[r2SCAN] LuMoO3 [P-1], no spin: formation energy = -2.9 eV/atom
[r2SCAN+U] Y3TiO6 [R-3] (remark: the magnetic order is undecided): largest atomic moment = 0.72 μB, magnetisation = 0.08 T, lead of parallel spins over the best other order = 0.0 meV per magnetic atom
[r2SCAN+rVV10] YPtTiTe5 [P21/m] (remark: the magnetic order is undecided): net magnetic moment = 0.0 μB/atom
[r2SCAN+U+rVV10] Bi3NiO6 [P-1]: density = 8.80 g/cm³, energy above competing phases = 43 meV/atom